CrPd5Au2 (I4/mmm) / DFT (r2SCAN) / electric field gradient V_zz at Cr 1.27 ×10²¹ V/m² / asymmetry parameter η of the Cr EFG tensor 0.00 / magnitude of C_Q(Cr) 4.62 MHz / highest-frequency Cr NQR line 2.31 MHz
Mn2CoInC (P4/mmm) / DFT (r2SCAN) / electric field gradient V_zz at Mn -8.97 ×10²¹ V/m² / asymmetry parameter η of the Mn EFG tensor 0.18 / magnitude of C_Q(Mn) 71.5 MHz / highest-frequency Mn NQR line 21.3 MHz / electric field gradient V_zz at Co -8.75 ×10²¹ V/m² / asymmetry parameter η of the Co EFG tensor 0.00
Ni2Zn3Sn2 (P63/mmc) / DFT (r2SCAN) / electric field gradient V_zz at Sn -0.41 ×10²¹ V/m² / asymmetry parameter η of the Sn EFG tensor 0.00
Sc3Pd4Al4 (Immm) / DFT (r2SCAN) / electric field gradient V_zz at Al 1.13 ×10²¹ V/m² / asymmetry parameter η of the Al EFG tensor 0.31 / magnitude of C_Q(Al) 4.01 MHz / highest-frequency Al NQR line 1.18 MHz
Er2CdS4 (Fd-3m) / DFT (r2SCAN) / electric field gradient V_zz at Cd 0.00 ×10²¹ V/m² / electric field gradient V_zz at S 5.67 ×10²¹ V/m² / asymmetry parameter η of the S EFG tensor 0.00 / magnitude of C_Q(S) 9.52 MHz / highest-frequency S NQR line 4.76 MHz
Sr2CuGa3Sn4 (P-4m2) / DFT (r2SCAN) / electric field gradient V_zz at Sr -1.01 ×10²¹ V/m² / asymmetry parameter η of the Sr EFG tensor 0.06 / magnitude of C_Q(Sr) 7.42 MHz / highest-frequency Sr NQR line 1.24 MHz / electric field gradient V_zz at Cu -1.56 ×10²¹ V/m² / asymmetry parameter η of the Cu EFG tensor 0.00
Sr4Bi2O (P21/m) / r2SCAN+rVV10 / electric field gradient V_zz at O -0.80 ×10²¹ V/m² / asymmetry parameter η of the O EFG tensor 0.03 / magnitude of C_Q(O) 0.495 MHz / highest-frequency O NQR line 0.148 MHz
Sr3Pd2Ag (Pnma) / DFT (r2SCAN) / electric field gradient V_zz at Ag 10.9 ×10²¹ V/m² / asymmetry parameter η of the Ag EFG tensor 0.22